Relaxed structures from a DFT study of atomic I adsorbed on Ru/Si-terminated CsCl-type RuSi(110) precovered with 12.3 F per nm²

They can include metastable forms and reference structures, such as a clean host or a free molecule. Learned potentials proposed many of the starting structures, and made any amorphous part.

A slab (F12IRu32Si32), relaxed in rev-vdW-DF2 with the first 32 atoms held:
77
Lattice="10.1525 0 0 -3.3842 9.5719 0 0 0 22.5" pbc="T T F"
Ru 0.846 1.196 6
Si 3.384 1.196 6
Ru 5.922 1.196 6
Si 8.46 1.196 6
Si 0 3.59 6
Ru 2.538 3.59 6
Si 5.076 3.59 6
Ru 7.614 3.59 6
Ru -0.846 5.982 6
Si 1.692 5.982 6
Ru 4.23 5.982 6
Si 6.768 5.982 6
Si -1.692 8.375 6
Ru 0.846 8.375 6
Si 3.384 8.375 6
Ru 5.922 8.375 6
Si 0 0 8.072
Ru 2.538 0 8.072
Si 5.076 0 8.072
Ru 7.614 0 8.072
Ru -0.846 2.393 8.072
Si 1.692 2.393 8.072
Ru 4.23 2.393 8.072
Si 6.768 2.393 8.072
Si -1.692 4.786 8.072
Ru 0.846 4.786 8.072
Si 3.384 4.786 8.072
Ru 5.922 4.786 8.072
Ru -2.538 7.179 8.072
Si 0 7.179 8.072
Ru 2.538 7.179 8.072
Si 5.076 7.179 8.072
Ru 5.89 1.226 10.01
Ru 2.551 3.596 10.009
Ru 7.599 3.646 10.043
Ru -0.856 5.987 10.032
Ru 4.263 5.96 10.008
Ru 0.888 1.224 10.092
Si 8.38 1.269 10.146
Ru 0.87 8.392 10.063
Si 3.467 8.357 10.141
Ru 5.972 8.438 10.068
Si 3.373 1.181 10.154
Si 0.04 3.588 10.159
Si 1.675 6.019 10.175
Si 6.71 6.01 10.195
Si 5.093 3.566 10.274
Si -1.655 8.322 10.275
Ru 7.504 0.105 11.958
Ru 9.275 2.408 12.009
Ru 0.916 4.819 12.025
Ru 2.775 7.091 11.965
Ru 4.07 2.333 12.142
Si 8.455 4.789 12.08
Ru 2.53 0.006 12.218
Si 1.641 2.435 12.213
Ru 7.632 7.086 12.182
Ru 5.91 4.79 12.277
Si 1.653 9.408 12.33
Si 6.754 9.469 12.311
Si 3.485 4.682 12.618
F 7.458 2.007 13.617
F 0.559 6.484 13.645
Si -0.67 7.598 13.555
F 0.797 2.599 13.704
F 4.352 7.395 13.84
F 9.651 0.06 13.881
F 1.979 8.743 13.851
Si 6.701 3.454 14.05
Si 5.489 6.22 14.078
F 2.934 4.779 14.176
F 6.794 7.168 14.392
I 3.323 1.32 14.574
F 7.964 4.128 14.822
F -0.898 7.757 15.128
F 5.811 2.947 15.277
F 5.152 5.718 15.553

A slab (F12IRu32Si32), relaxed in rev-vdW-DF2 with the first 32 atoms held:
77
Lattice="10.1525 0 0 -3.3842 9.5719 0 0 0 22.5" pbc="T T F"
Ru 0.846 1.196 6
Si 3.384 1.196 6
Ru 5.922 1.196 6
Si 8.46 1.196 6
Si 0 3.59 6
Ru 2.538 3.59 6
Si 5.076 3.59 6
Ru 7.614 3.59 6
Ru -0.846 5.982 6
Si 1.692 5.982 6
Ru 4.23 5.982 6
Si 6.768 5.982 6
Si -1.692 8.375 6
Ru 0.846 8.375 6
Si 3.384 8.375 6
Ru 5.922 8.375 6
Si 0 0 8.072
Ru 2.538 0 8.072
Si 5.076 0 8.072
Ru 7.614 0 8.072
Ru -0.846 2.393 8.072
Si 1.692 2.393 8.072
Ru 4.23 2.393 8.072
Si 6.768 2.393 8.072
Si -1.692 4.786 8.072
Ru 0.846 4.786 8.072
Si 3.384 4.786 8.072
Ru 5.922 4.786 8.072
Ru -2.538 7.179 8.072
Si 0 7.179 8.072
Ru 2.538 7.179 8.072
Si 5.076 7.179 8.072
Ru 0.849 1.213 9.942
Ru 5.916 1.198 10.03
Ru 2.533 3.581 10.008
Ru 4.239 6.001 10.023
Ru 5.921 8.356 9.983
Si 8.535 1.18 10.147
Si 4.992 3.62 10.134
Ru 7.602 3.56 10.108
Ru -0.826 5.986 10.052
Ru 0.778 8.36 10.102
Si 3.393 1.176 10.235
Si -0.027 3.591 10.207
Si 1.8 5.97 10.225
Si -1.77 8.413 10.186
Si 3.35 8.366 10.164
Si 6.817 5.995 10.269
Ru 4.279 2.399 12.028
Ru 5.803 4.76 11.995
Ru 2.196 0.209 12.072
Ru -0.588 2.209 12.091
Si 0.09 7.064 12.133
Ru 4.265 9.48 12.068
Si 7.057 2.262 12.196
Ru 0.898 4.718 12.186
Ru 2.639 7.187 12.17
Ru -2.547 7.31 12.164
Si 5.105 7.106 12.747
Si 1.854 2.533 12.788
Si 6.537 9.457 12.87
F 4.106 4.3 13.648
Si 2.7 5.248 13.582
F 6.724 2.941 13.678
F 8.114 5.143 13.786
F 4.957 0.932 13.903
Si 6.357 0.045 14.032
Si -0.544 4.497 14.023
I -0.892 8.216 14.336
F 2.055 2.441 14.415
F -0.897 2.927 14.374
F 5.177 6.894 14.374
F 2.289 8.159 14.399
F 9.897 0.004 14.494
F 2.576 5.511 15.146
F 6.945 0.515 15.432
F -0.18 5.081 15.465

A slab (F12IRu32Si32), relaxed in rev-vdW-DF2 with the first 32 atoms held:
77
Lattice="10.1525 0 0 -3.3842 9.5719 0 0 0 22.5" pbc="T T F"
Ru 0.846 1.196 6
Si 3.384 1.196 6
Ru 5.922 1.196 6
Si 8.46 1.196 6
Si 0 3.59 6
Ru 2.538 3.59 6
Si 5.076 3.59 6
Ru 7.614 3.59 6
Ru -0.846 5.982 6
Si 1.692 5.982 6
Ru 4.23 5.982 6
Si 6.768 5.982 6
Si -1.692 8.375 6
Ru 0.846 8.375 6
Si 3.384 8.375 6
Ru 5.922 8.375 6
Si 0 0 8.072
Ru 2.538 0 8.072
Si 5.076 0 8.072
Ru 7.614 0 8.072
Ru -0.846 2.393 8.072
Si 1.692 2.393 8.072
Ru 4.23 2.393 8.072
Si 6.768 2.393 8.072
Si -1.692 4.786 8.072
Ru 0.846 4.786 8.072
Si 3.384 4.786 8.072
Ru 5.922 4.786 8.072
Ru -2.538 7.179 8.072
Si 0 7.179 8.072
Ru 2.538 7.179 8.072
Si 5.076 7.179 8.072
Ru 0.866 1.166 10.034
Ru 2.531 3.58 9.984
Ru 7.61 3.616 10.031
Ru 4.227 5.94 10.04
Ru -0.849 5.987 10.004
Ru 0.816 8.415 9.992
Ru 5.942 8.378 10.026
Ru 5.919 1.182 10.097
Si 3.402 8.299 10.134
Si 3.357 1.226 10.201
Si 8.408 1.196 10.21
Si 0.001 3.543 10.17
Si 5.098 3.552 10.246
Si 1.656 5.979 10.15
Si 6.751 6.017 10.225
Si -1.679 8.354 10.206
Ru 0.86 4.743 12.02
Ru 2.365 7.261 11.996
Ru 4.28 9.365 11.986
Ru 9.32 2.312 12.056
Ru 4.042 2.518 12.12
Ru -2.406 7.109 12.128
Ru 5.923 4.827 12.24
Ru -0.807 9.565 12.191
Si 5.081 0.17 12.291
Si -3.323 9.5 12.446
Si 8.423 4.684 12.495
Si 3.443 4.962 12.475
Si 1.623 2.358 12.568
Si -0.023 7.11 12.6
F 4.633 7.658 13.663
F 5.826 0.13 13.78
F 7.405 2.182 13.751
F 9.783 0.088 14.029
Si 6.26 3.345 14.035
Si 5.638 6.361 13.998
F 1.249 2.736 14.126
F -1.344 4.565 14.097
F 3.021 5.174 14.062
F 0.328 6.715 14.153
F 4.874 2.489 14.316
F 7.07 7.118 14.347
I 2.715 0.026 14.858
F 6.628 3.765 15.524
F 5.135 6.031 15.469

A slab (F12IRu32Si32), relaxed in rev-vdW-DF2 with the first 32 atoms held:
77
Lattice="10.1525 0 0 -3.3842 9.5719 0 0 0 22.5" pbc="T T F"
Ru 0.846 1.196 6
Si 3.384 1.196 6
Ru 5.922 1.196 6
Si 8.46 1.196 6
Si 0 3.59 6
Ru 2.538 3.59 6
Si 5.076 3.59 6
Ru 7.614 3.59 6
Ru -0.846 5.982 6
Si 1.692 5.982 6
Ru 4.23 5.982 6
Si 6.768 5.982 6
Si -1.692 8.375 6
Ru 0.846 8.375 6
Si 3.384 8.375 6
Ru 5.922 8.375 6
Si 0 0 8.072
Ru 2.538 0 8.072
Si 5.076 0 8.072
Ru 7.614 0 8.072
Ru -0.846 2.393 8.072
Si 1.692 2.393 8.072
Ru 4.23 2.393 8.072
Si 6.768 2.393 8.072
Si -1.692 4.786 8.072
Ru 0.846 4.786 8.072
Si 3.384 4.786 8.072
Ru 5.922 4.786 8.072
Ru -2.538 7.179 8.072
Si 0 7.179 8.072
Ru 2.538 7.179 8.072
Si 5.076 7.179 8.072
Ru 0.857 1.154 10.019
Ru 5.875 1.191 10.029
Ru 2.559 3.591 9.96
Ru 7.578 3.619 10.009
Ru -0.863 5.949 10.047
Ru 0.84 8.379 10.046
Si 3.325 1.209 10.139
Si 8.38 1.259 10.115
Si 0.049 3.561 10.144
Ru 4.255 5.97 10.057
Ru 5.923 8.425 10.098
Si 1.67 5.992 10.164
Si 6.723 5.994 10.206
Si -1.653 8.31 10.242
Si 5.098 3.577 10.304
Si 3.481 8.331 10.28
Si 5.115 -0.001 12.032
Ru 7.579 0.226 12.041
Ru 9.281 2.388 11.974
Ru 1.018 4.662 11.99
Ru 2.515 7.115 12.048
Ru 3.991 2.374 12.102
Ru -2.472 7.101 12.146
Ru 2.463 0.068 12.206
Ru 6.011 4.746 12.316
Si -3.356 9.5 12.263
Si -1.532 4.827 12.394
Si 1.529 2.361 12.621
Si 3.55 4.743 12.576
Si -0.668 7.645 13.571
F 0.892 7.091 13.702
F 9.411 0.026 13.755
F 7.105 1.841 13.818
F -0.656 4.993 13.846
F 4.28 7.342 13.774
Si 5.493 6.235 14.06
F 1.128 2.442 14.212
Si 6.508 3.368 14.173
F 3.099 4.903 14.164
F 6.745 7.271 14.298
I 3.85 0.825 14.451
F -1.012 7.627 15.132
F 7.678 3.863 15.151
F 5.376 3.051 15.272
F 5.215 5.826 15.573

A slab (F12Ru32Si32), relaxed in rev-vdW-DF2 with the first 32 atoms held:
76
Lattice="10.1525 0 0 -3.3842 9.5719 0 0 0 22.5" pbc="T T F"
Ru 0.846 1.196 6
Si 3.384 1.196 6
Ru 5.922 1.196 6
Si 8.46 1.196 6
Si 0 3.59 6
Ru 2.538 3.59 6
Si 5.076 3.59 6
Ru 7.614 3.59 6
Ru -0.846 5.982 6
Si 1.692 5.982 6
Ru 4.23 5.982 6
Si 6.768 5.982 6
Si -1.692 8.375 6
Ru 0.846 8.375 6
Si 3.384 8.375 6
Ru 5.922 8.375 6
Si 0 0 8.072
Ru 2.538 0 8.072
Si 5.076 0 8.072
Ru 7.614 0 8.072
Ru -0.846 2.393 8.072
Si 1.692 2.393 8.072
Ru 4.23 2.393 8.072
Si 6.768 2.393 8.072
Si -1.692 4.786 8.072
Ru 0.846 4.786 8.072
Si 3.384 4.786 8.072
Ru 5.922 4.786 8.072
Ru -2.538 7.179 8.072
Si 0 7.179 8.072
Ru 2.538 7.179 8.072
Si 5.076 7.179 8.072
Ru 0.851 1.203 9.961
Ru 5.927 1.206 10.038
Ru 2.517 3.587 10.017
Ru -0.823 5.997 10.035
Ru 4.225 6.01 10.022
Ru 5.921 8.359 9.983
Si 8.526 1.167 10.149
Ru 7.616 3.559 10.105
Ru 0.81 8.365 10.062
Si 3.387 1.154 10.201
Si -0.028 3.598 10.224
Si 4.989 3.627 10.154
Si 1.779 5.979 10.229
Si 6.796 5.971 10.19
Si -1.782 8.392 10.214
Si 3.361 8.387 10.198
Ru 4.211 2.383 12.003
Ru 5.809 4.826 11.987
Ru 2.346 0.088 12.073
Ru -0.586 2.19 12.096
Ru 7.536 7.135 12.116
Si -0.058 7.193 12.084
Ru 4.312 9.485 12.11
Si 7.072 2.258 12.191
Ru 0.841 4.778 12.188
Ru 2.582 7.205 12.164
Si 1.808 2.556 12.687
Si 4.992 7.114 12.715
Si 6.686 9.394 12.814
F 4.074 4.278 13.529
Si 2.667 5.256 13.549
F 6.706 3.011 13.629
F 4.885 0.957 13.816
F 8.11 5.375 13.846
Si 6.264 0.028 13.997
Si -0.566 4.646 14.056
F 2.065 2.353 14.298
F 5.168 6.881 14.33
F 2.095 8.185 14.334
F -0.962 3.088 14.392
F -3.263 9.34 14.426
F 2.632 5.479 15.123
F 6.809 0.484 15.418
F -0.156 5.233 15.477
